Simulation summary

Calculations on rhombohedral KAg2IrCl6 [R-3] with r2SCAN+rVV10 yield a mean on site force constant (K) of 32 N/m, a mean on site force constant (Ag) of 41 N/m, a mean on site force constant (Ir) of 377 N/m and a mean on site force constant (Cl) of 93 N/m.
Calculations on tetragonal BaNb7O9 [P4/mmm] (300 K) with r²SCAN yield a median free path (heat carriers) of 25 nm, a median speed (heat carriers) of 2.7 km/s and a median lifetime (heat carriers) of 10 ps.
With r²SCAN, we obtain for M'-type erbium tantalate a highest phonon frequency of 834 cm-1, a highest longitudinal phonon frequency at gamma of 834 cm-1, a mean phonon frequency of 364 cm-1, a Debye temperature of the mean phonon frequency of 699 K, a widest phonon gap of 0 cm-1 and a zero point energy of 67.7 meV/atom.
Calculations on monoclinic CsKNi(CN)4 [C2/c] with r²SCAN yield a strongest infrared line of 2161 cm-1, a strongest infrared line's intensity of 325 km/mol, a total infrared intensity of 1310 km/mol and a highest polar longitudinal frequency of 2168 cm-1.
Calculations on holes in trigonal tellurium with r2SCAN + SOC (remark: The undoped crystal's own electrons and holes change the coefficient by 10 μV/K or more up to 10¹⁸ per cm³ at 300 K, up to 10¹⁹ at 600 K and up to 10²⁰ at 900 K, and the second set's often at heavier doping and lower temperature too. Those values hang on the gap, and on giving electrons and holes the same relaxation time. r2SCAN usually makes a gap too narrow. HSE06 gives these bands a gap of 0.37 eV) yield a highest power factor over relaxation time (300 K) of 37 ×10¹⁰ W/(m K² s), a highest power factor over relaxation time (600 K) of 95 ×10¹⁰ W/(m K² s) and a highest power factor over relaxation time (900 K) of 150 ×10¹⁰ W/(m K² s).
With r²SCAN, we obtain for tetragonal CaSmCuO3Cl [P4/nmm] (remark: 4f levels left out) an energy above hull of 0.0 meV/atom, a density of 5.49 g/cm³ and a net moment without 4f moments of 0.00 μB per formula unit.
Calculations on Na2S5 [Pnma] (at 300 K) with r²SCAN yield a frequency below which heat is carried (50%) of 40 cm-1 and a frequency below which heat is carried (90%) of 88 cm-1.
With r2SCAN+rVV10, we obtain for hexagonal La3CuSnSe7 [P63] (300 K) a lattice thermal conductivity of 1.2 W/(m K), an isotopically pure lattice thermal conductivity of 1.3 W/(m K), a lattice thermal conductivity in 100 nm grains of 0.89 W/(m K), a lattice thermal diffusivity of 0.81 mm²/s, an isochoric heat capacity of 1.52 MJ/(m³ K) and a heat capacity weighted anharmonic linewidth percent of frequency of 1.9.
Calculations on orthorhombic Mg2InNbN4 [Pmn21] with r²SCAN yield a largest Pockels coefficient of 1.33 pm/V, a largest n3r of 18.3 pm/V and a largest n3r over the permittivity along the field of 1.63 pm/V.
Calculations on monoclinic bismuth bromide (BiBr3) [C2/m] with r2SCAN+rVV10 (remark: without LO-TO splitting) yield a highest zone-center phonon frequency of 168 cm⁻¹.
Calculations on monoclinic Ca2TaMoO6 [P21/c] with r2SCAN+U yield a rms displacement along one axis at 0 K (Ca) of 0.048 Å, a rms displacement along one axis at 0 K (Ta) of 0.026 Å, a rms displacement along one axis at 0 K (Mo) of 0.030 Å and a rms displacement along one axis at 0 K (O) of 0.056 Å.
Calculations on BaY2PdO5 [P4/mbm] with r²SCAN yield a rms displacement along one axis at 0 K (Ba) of 0.037 Å, a rms displacement along one axis at 0 K (Y) of 0.035 Å, a rms displacement along one axis at 0 K (Pd) of 0.031 Å and a rms displacement along one axis at 0 K (O) of 0.060 Å.